DFT results

compound  functional  remark  formation energy when neutral (from solid Se and bcc W) [eV]  formation energy when neutral (W-rich) [eV]  formation energy when neutral (Se-rich) [eV]
Se on W's site in free-standing monolayer WSe2 (2H) under 2% biaxial compression  HSE06  not checked against measurements  6.09  7.04  4.18